First-principles data

formula & space group & system & theory & remark & result \\
\hline
LaZrGe & I4/mmm & Bi-for-Ge substitution, 1 in 10 & TASK & - & DOS near E_F (about ±0.4 eV) 1.071 states/eV per atom \\
Mg2AgGa8 & P4/mmm & neutral Ga vacancy (site 2 of 3), 33-atom cell & r²SCAN+SOC & - & DOS near E_F (about ±0.4 eV) 0.345 states/eV per atom \\
Sr3Al2SnO9 & P-3m1 & neutral Sr vacancy (site 2 of 2), 45-atom cell & HSE06 & - & DOS near E_F (about ±0.4 eV) 0.483 states/eV per atom \\
Ac2VAlO6 & Fm-3m & Pb-for-Al substitution, 1 in 4 & r²SCAN+rVV10 & doubtful: the run may have ended in a false, metastable or unconverged electronic or spin state & DOS near E_F (about ±0.4 eV) 0.312 states/eV per atom; spin polarization P close to the Fermi level 99.77 % \\
In3AlAsSb3 & P3m1 & Cd substituting for Al, 1 in 4 & LDA & - & DOS near E_F (about ±0.4 eV) 0.181 states/eV per atom \\
NbWSiC3 & Cm & - & PBEsol & - & DOS near E_F (about ±0.4 eV) 0.412 states/eV per atom \\
InAlPSb & P2_1/m & - & HSEsol & - & DOS near E_F (about ±0.4 eV) 0.240 states/eV per atom \\
HfPd9Zn2 & P4/mmm & Fe-for-Pd substitution (site 3 of 4), 1 in 18 & PBEsol & - & DOS near E_F (about ±0.4 eV) 0.697 states/eV per atom; spin polarization P close to the Fermi level -9.92 %; net magnetic moment of the simulation cell (spin only) 4.614 μ_B; max. atomic spin moment m_s 3.271 μ_B \\